Compound & Symmetry & Case & experimental value & Theory & Remark & Result \\
\hline
PbCo2Mn4Si & P-4m2, No. 115 & - & - & DFT (PBEsol) & doubtful & ρ 9.674 g cm⁻³; average nearest-neighbor distance 2.476 angstrom; a-axis lattice constant 3.866 angstrom; c-axis lattice parameter 6.581 angstrom; avg. NN distance at the Pb site (8 neighbors) 2.676 angstrom \\
Ni8Si & I4/mmm, No. 139 & - & - & HSEsol & doubtful & volume per atom 10.5 Å^3/atom \\
Sn5SSe4 & C2/m, No. 12 & pressure: 6 GPa & - & SevenNet-0 (machine-learned potential) & - & volume per atom 24.6 Å^3/atom \\
Sn2Mn2Yb & I4/mmm, No. 139 & - & - & MACE-MPA-0 (machine-learned potential) & not the ground state & volume per atom 22.0 Å^3/atom \\
GaAlCu4O7 & P6_3/mmc, No. 194 & - & - & SevenNet-0 (machine-learned potential) & - & E_f -1.16 eV/atom \\
C6H5BrN2 & P-1, No. 2 & pressure: 4 GPa & - & rev-vdW-DF2 & - & calculated band gap 1.75 eV \\
Sr6TeS4Se & C2/m, No. 12 & pressure: 2 GPa & - & SCAN & doubtful & effective mass of electrons 0.40 m0 \\
BaMoAsO6 & P312 & - & - & PET-OMat-S (machine-learned potential) & - & volume per atom 15.1 Å^3/atom \\
CsClF & I4/mmm & - & - & SevenNet-0 (machine-learned potential) & - & volume per atom 30.1 Å^3/atom \\
antiperovskite InSc3N & - & (111) in-plane biaxial strain of +2.4% & - & DFT (r2SCAN) & - & calculated band gap 0.00 eV \\
silver phosphate & P-43n, No. 218 & - & refractive index = 1.975 (cubic H2_1, at 589 nm) & hybrid DFT (HSE06) & - & absorption edge at α = 10 μm⁻¹ 5.195 eV; reflectance at 589 nm 8.689 %; index of refraction at 589 nm 1.836; absorption index k at 589 nm 0.008; index of refraction at 193 nm 2.168; absorption index k at 193 nm 0.452 \\
ReTe2Cl12 & P-1, No. 2 & +2.4% [001] uniaxial strain & - & B1WC & - & net magnetic moment μ 0.20 μB per atom \\